Ag5Cu [Cmmm], -3% biaxial strain in the (001) plane / GGA-PBEsol / total energy per atom referenced to zero strain 11.17 meV/atom / mean biaxial stress (tension positive) -4.123 GPa
VNbCu2O6 [R3], -3% uniaxial strain along [0001] / SevenNet-l3i5+D3(BJ) (machine-learned potential) / total energy per atom referenced to zero strain 3.531 meV/atom / uniaxial tensile stress (negative in compression) -3.521 GPa
β-molybdenum disilicide [P6222], +1.6% biaxial strain in the (10-10) plane / BEEF-vdW / total energy per atom referenced to zero strain 9.896 meV/atom / mean biaxial stress (tension positive) 7.364 GPa
Zn4HgS3Se2 [Imm2], +1.2% biaxial strain in the (100) plane / r²SCAN / total energy per atom referenced to zero strain 2.342 meV/atom / mean biaxial stress (tension positive) 1.491 GPa